DFT results

| Compound | Symmetry | Functional | Magnetic moment per atom [Bohr magnetons per atom] |
|---|---|---|---|
| Ga<sub>2</sub>Ru<sub>2</sub>Th | #70 | DFT (r2SCAN) | 0.0 |
| Mo<sub>2</sub>Mn<sub>3</sub>NiN<sub>6</sub> | #164 | DFT (r2SCAN) | 0.0 |